Simulation summary

With r²SCAN+rVV10+SOC, we obtain for Ga4PAs2Sb (I-4, no. 82) (uniaxial strain ε = -1% along [110]) a computed bandgap of 0.67 eV.
With DD-RSH-CAM, we obtain for LaYTa2O8 (P2, no. 3) ((001) biaxial strain, ε = -2.4%) a computed bandgap of 6.84 eV.